Within r²SCAN, NaGdPd14S16 (#5) is found to have a mass per unit volume of 6.33 g cm⁻³, a decomposition energy (negative if stable) of 63 meV per atom and an E_coh of 4.04 eV per atom. SiOS3 (#82) was studied in r2SCAN+rVV10, where its net magnetization equals 0.00 μB/atom.